Calculated properties

Task: estimate the DFT-PBE result for O substituting for N (site 4 of 4) in AlBN2 (R3m) (1 in 16).
Answer: substitution energy -1.63 eV

Q: What does DFT-r2SCAN give for Ge_Sn (site 1 of 2) in Sn₃N₄ (P31c) (1 in every 12 substituted) (remark: doubtful: it includes the strain energy of another functional's geometry)?
A: The substitution energy is -0.56 eV.